Within LC-ωPBE-D3(BJ)/SMD//B3LYP-D4, OH⁻-driven cleavage of the Si-O linkage of Si(OH)2F-OH in water (associative pathway, 3 additional explicit waters, etchant concentration 1 mol/L) (remark: this method missed its lab check) is found to have an effective activation Gibbs energy at 25 °C (maximum rise above the lowest preceding minimum, reactants included) of 51.1 kJ/mol and a base-10 logarithm of the per-bond Eyring rate in s⁻¹ at 25 °C and an etchant concentration of 1 mol L⁻¹ of 3.8.
Within DFT-PBEsol, interstitial Ti in HfSiO4 (I41/amd) (in the lowest form on its migration path) (remark: depends on the cell's size; a rival form or path lies close; not checked against measurements) is found to have a lowest principal value of the defect elastic dipole, q = +4, Fermi energy at the valence-band maximum (expansion positive) of 14.4 eV, a middle eigenvalue of the elastic dipole tensor, charge state +4, EF at the valence band maximum (positive for lattice expansion) of 22.0 eV and an elastic dipole tensor, max. principal value (q = +4, EF at VBM, > 0 for expansion) of 26.0 eV.